DFT results

Q: What does r2SCAN on r2SCAN+rVV10 geometries give for an isolated TiO2(101) slab of 6 cation layers cleaved from bulk anatase (I41/amd) (bare 2×1 supercell of 39 Å² with 1 Ge substituting for Ti, dopants in the surface cation layer) (remark: not checked against measurements)?
A: The solution energy (taking up rutile GeO2 and giving off rutile TiO2) is 0.443 eV per Ge and the change in the vacuum level difference across the slab relative to the undoped slab (surface closer to the dopants minus surface farther away) is 0.11 eV.

Task: estimate the r2SCAN+rVV10 result for a free-standing (-111) slab of monoclinic (P21/c) ZrO2 with 6 cation layers (with 2 H2O taken up on each face, doped with 1 Ge for Zr per 44 Å² cell, dopants in the middle layers) (remark: not checked against measurements).
Answer: Ge dissolution energy from rutile-phase GeO2, with monoclinic ZrO2 as by-product 1.132 eV per Ge